Within r2SCAN, Zn segregated at the Σ9 (114)[1$\bar{1}$0] symmetric tilt grain boundary in bcc Mo (one Mo atom replaced by solute per 0.84 nm² of GB, 2.9 Å from the boundary plane) (remark: this method missed its lab check) is found to have an E$_{seg}$ relative to a substitutional site in bulk Mo (negative if bound) of -0.04 eV.